Computed values

When a two-dimensional structure of ScSbSeTe2 is calculated with RPBE, the calculated band-gap energy is 0.97 eV.
When a sheet of WMoSe4 is calculated with DFT-HSE06 (remark: doubtful: the k-points may have missed a band edge, or a crossing of bands), the calculated band-gap energy is 0.34 eV.
When rhombohedral Sc2O3 (scandium oxide) (R-3c, rhombohedral) (under uniaxial strain of -3% in the [1-100] direction) is calculated with DFT-PBEsol, the calculated band-gap energy is 4.15 eV. Experimentally, unstrained Sc2O3 (Ia-3) has a band gap of 6.0 eV (approximate).
When Ge4S2SeTe (Pm) is calculated with GW (G₀W₀@PBE), the calculated band-gap energy is 0.85 eV.